Computed values

DD-PBE0 on HSE06 geometries gives the N–F complex (N_O–F_O) in cubic Y2O3 (charge -1, spin 1/2, about C1 symmetry, nucleus: Y with 6 O at 2.24 to 2.38 Å, 3.82 Å from the atom with the most spin) (remark: hardly checked against measurements for such a metal; this charge is never the stable one; the orbital term is left out, and may be large; the isotropic part lacks core polarization) an isotropic ⁸⁹Y hyperfine coupling a of -24.9 MHz and an axial ⁸⁹Y hyperfine coupling b (A∥ = a + 2b) of -2.89 MHz.